formula; symmetry; system; method; remark; result
Ta3V3C; Fd-3m; -; DFT (r2SCAN); -; net moment 0.00 μB/atom
InSiTe₃; #162; sodium dopant on an indium site; the study of a defect in DD-RSH-CAM (with r²SCAN+rVV10's lattice and size correction); -; defect's deepest level by DD-RSH-CAM, from the nearer band edge 0.41 eV
Ru₃V₂Mg; #123; -; DFT (r2SCAN); -; net moment 0.00 μB/atom
manganese ferrocyanide (Mn₂Fe(CN)₆); #162; -; DFT (r2SCAN); -; volume 13.3 Å³/atom
orthorhombic bismuth niobate; -; -; an optimally tuned hybrid (PBE-based, with a spin-orbit correction); -; computed excess of the least direct gap over the band gap, by the optimally tuned hybrid 0.14 eV
Al₄GaSb₅; #44; -; r²SCAN+rVV10; -; static permittivity that screens a point charge 12.2
Ga₂₄In₇PbN₃₂(110) surface; #215; -; DFT (r2SCAN); -; surface energy 1.59 J/m2
Cd₇PtSb₁₆(010) surface; #23; -; r²SCAN+rVV10; -; surface energy 0.39 J/m2
FeSi17N24; Pm; -; PBE0; the magnetic order is undecided; "largest atomic moment 3.12 μB; magnetisation 0.11 T"
1T-chromium diselenide; -; -; rev-vdW-DF2; the magnetic order is undecided; "largest atomic moment 2.39 μB; magnetisation 0.43 T; size of the spin polarisation at Fermi level 69 %; lead of parallel spins over the best other order 1 meV per magnetic atom"
GaFeTeO₆(101̄0) surface; #163; -; DFT (r2SCAN); -; surface energy 1.06 J/m2
Co₅Mn₆Ge; #44; -; DFT (r2SCAN); -; "largest atomic moment 3.41 μB; magnetisation 1.53 T; size of the spin polarisation at Fermi level 100 %; lead of parallel spins over the best other order -100 meV per magnetic atom"